Computed values

TaNb2VN4 [P3m1] by MACE-MPA-0 (machine-learned potential) => lowest zone-centre optic mode frequency (negative when imaginary) 83.90 1/cm
Ba3As2S8 [P-3m1] by GGA-PBEsol => electron effective mass 0.34 m₀
Hg₂MgCaAs₂ [P1] by r²SCAN => atomic volume 25 Å³ per atom
ordered Cs₀.₂Rb₀.₈F (010) surface [C2/m], 4.0 Å slab by HSE => calculated electronic band gap 6.2 eV
Al₂Zn₂Y [I4/mmm], In_Al defect, 1/10 substitution by GGA-PBEsol => energy of substitution 0.4 eV
NbTa₂K₃O₉ [Cmmm], V_O[0] defect (site 2 of 4), 30-atom supercell, elemental reference states by SevenNet-l3i5 (machine-learned potential) => defect formation energy 5.2 eV
Al₁₂Mn [Im3̄] by HSE => average DOS within approximately ±0.4 eV of the Fermi level 0.233 states/eV per atom
InNaP [C2/m], Pb_P defect, 1/12 substitution by AM05 (remark: doubtful: it includes the strain energy of another functional's geometry) => energy of substitution 1.4 eV